Relaxed structures from a DFT study of one impact of a neutral 35 eV Ar atom on bare amorphous InGaZnO4; incident along the normal, on a line that passes 0.86 Å from O 2.0 Å below the top and 1.02 Å from Zn 2.0 Å below the top

They can include metastable forms, forms that only their symmetry keeps from distorting, and reference structures, such as a clean host or a free molecule. Many lattices were held, and may come from another functional. Learned potentials proposed many of the starting structures, and made any amorphous part.

A slab after an impact (24 Ga, 12 H, 24 In, 102 O and 24 Zn atoms), relaxed in r2SCAN with the first 40 atoms held:
186
Lattice="-10.5111 10.7511 0 -11.1469 -10.7511 0 0 0 25.4" pbc="T T F"
H -11.991 -3.848 2
H -15.499 1.301 2.038
H -4.67 1.301 2.038
H -11.673 6.903 2
H -9.315 -2.311 2.737
O -14.952 1.677 2.732
O -4.123 1.677 2.732
H -8.998 8.44 2.737
O -11.886 -3.925 2.95
O -13.108 -1.143 3.05
O -2.279 -1.143 3.05
O -11.568 6.826 2.95
H -15.204 -5.466 3.134
H -14.886 5.285 3.134
O -19.463 -2.1 3.381
O -8.634 -2.1 3.381
H -18.679 -0.605 3.561
H -7.85 -0.605 3.561
Zn -7.43 -3.63 3.902
Zn -7.112 7.121 3.902
O -15.553 -5.804 3.963
O -8.546 -5.073 4.016
Zn -15.572 3.032 4.03
Zn -4.743 3.032 4.03
O -15.235 4.947 3.963
O -8.228 5.678 4.016
Zn -10.381 -4.617 4.088
Ga -12.483 -2.461 4.071
In -13.96 0.346 4.124
In -3.131 0.346 4.124
Zn -10.063 6.134 4.088
Ga -12.165 8.29 4.071
O -18.088 -0.099 4.162
O -7.259 -0.099 4.162
O -16.59 -3.034 4.442
O -5.761 -3.034 4.442
H -12.424 -5.707 5.396
O -11.475 -5.479 5.447
H -12.106 5.044 5.396
O -11.157 5.272 5.447
O -10.556 7.896 5.002
O -10.919 -2.834 5.104
Zn -9.464 -1.619 5.124
Ga -17.102 -1.417 5.109
O -17.171 2.692 5.065
O -6.371 2.728 5.106
O -9.38 -7.5 5.257
In -19.039 1.431 5.276
O -14.383 2.068 5.284
O -3.557 2.098 5.292
O -9.141 3.135 5.304
Ga -6.182 -1.515 5.416
O -15.578 -0.467 5.4
O -4.772 -0.355 5.407
In -8.153 1.372 5.375
Zn -9.119 9.089 5.372
O -13.598 -3.11 5.482
O -13.195 7.63 5.538
In -7.737 -6.257 5.564
O -20.673 0.197 5.585
In -7.489 4.473 5.597
In -15.217 -4.497 5.718
In -14.977 6.425 5.654
O -1.901 -0.372 5.752
O -12.751 -0.315 5.837
O -9.794 0.058 6.1
O -7.824 -2.06 6.241
O -12.025 -8.203 6.289
O -18.396 -2.05 6.308
Ga -11.745 -9.993 6.365
In -16.054 1.371 6.544
O -6.2 -5.256 6.618
In -5.194 1.435 6.603
O -5.894 5.51 6.626
Ga -11.479 0.645 6.744
Zn -13.614 3.097 6.742
Zn -13.883 -7.74 6.823
O -13.744 5.049 6.826
In -11.384 7.181 6.829
In -10.565 -6.853 6.864
O -13.891 -5.715 6.895
In -14.276 -1.437 6.904
In -3.431 -1.368 6.928
O -11.799 2.465 6.868
In -10.283 3.88 6.921
In -11.725 -3.701 6.952
O -5.157 -2.622 6.958
O -18.066 1.072 7.101
O -8.927 -5.444 7.185
O -7.189 0.944 7.179
O -8.703 5.218 7.232
Zn -6.932 -3.495 7.28
Zn -17.579 -3.561 7.469
O -9.805 8.529 7.499
O -15.64 -3.055 7.624
Zn -8.941 -1.189 7.676
O -15.245 2.771 7.925
O -4.543 2.897 7.931
O -15.21 0.052 8.029
O -4.063 0.253 8.033
Zn -19.183 -1.58 8.052
O -11.593 -10.228 8.235
O -13 -2.463 8.22
O -10.347 -2.452 8.177
Zn -15.961 4.499 8.152
O -12.44 8.63 8.227
O -11.492 -5.379 8.255
Zn -5.314 4.563 8.345
O -11.355 5.696 8.258
O -9.352 2.564 8.489
O -9.598 -7.881 8.644
O -11.584 0.317 8.596
Ga -13.132 5.286 8.62
Ga -10.799 9.515 8.649
Ga -18.801 1.497 8.748
Ga -13.211 -5.961 8.752
O -13.205 -7.879 8.868
Ga -7.906 1.362 8.872
O -7.598 7.376 9.047
O -7.478 -3.585 9.126
Ga -11.658 -1.503 9.105
In -8.866 -5.353 9.216
O -14.866 5.741 9.233
O -19.351 -0.183 9.3
In -8.567 5.444 9.289
Ga -15.051 -3.349 9.384
O -8.401 -0.42 9.352
O -14.941 -5.245 9.47
O -12.746 3.651 9.463
In -11.419 -8.591 9.553
In -15.334 1.363 9.597
In -4.234 1.457 9.665
In -11.071 2.195 9.68
O -6.703 4.603 9.699
O -6.772 -5.943 9.894
O -6.425 1.703 9.913
O -17.381 1.915 9.861
Ga -5.834 -4.214 9.995
Zn -2.41 -1.448 10.079
Zn -7.627 -2.006 10.381
O -16.38 -2.364 10.477
O -10.931 9.511 10.495
O -12.758 -6.076 10.698
O -13.838 -2.834 10.673
Zn -18.233 -2.382 10.673
O -13.642 7.643 10.71
O -11.419 -1.114 10.929
O -3.795 -0.345 10.897
Ga -6.262 3.267 10.931
O -9.743 4.768 10.889
O -9.737 -5.622 11.027
Ga -17.015 3.331 11.05
O -5.933 -2.73 11.075
Zn -20.261 -0.142 11.057
O -14.61 0.129 11.088
O -9.517 1.627 11.065
O -15.186 2.991 11.056
O -4.376 3.106 11.05
O -10.305 -9.099 11.217
Zn -9.491 -0.207 11.151
Ga -13.431 3.462 11.214
Ga -14.552 -6.103 11.252
O -12.309 1.999 11.448
Ga -15.065 -1.57 11.524
Zn -12.754 0.158 11.487
Ga -4.363 -1.95 11.709
O -19.612 -1.802 11.784
O -8.878 -1.849 11.849
Zn -10.167 8.198 11.775
Ga -11.448 -5.564 11.892
Zn -10.502 -2.666 11.995
O -12.904 4.999 12.103
In -9.416 -7.479 12.304
Ga -10.99 5.149 12.293
Ga -13.167 6.887 12.327
In -8.995 3.16 12.36
O -11.793 -3.848 12.519
Ga -13.645 -3.52 12.493
O -17.973 3.166 12.536
O -7.042 3.339 12.525
O -11.279 6.967 12.54
O -14.606 -5.034 12.675
O -14.321 -1.947 13.138
O -11.07 -6.79 13.155
O -3.783 -2.778 13.257
O -10.403 3.981 13.511
